Simulation summary

Ba₂Sn₃O₈ (P6₃mc); DFT-r2SCAN; ρ 5.75 g/cm3; energy relative to competing phases 164 meV atom⁻¹; cohesion energy 4.98 eV/atom
Hf₂Sn (Pnma); r2SCAN+rVV10; ρ 12.39 g/cm3; energy relative to competing phases 24 meV atom⁻¹; cohesion energy 6.01 eV/atom; DOS at the Fermi level 0.63 per eV per atom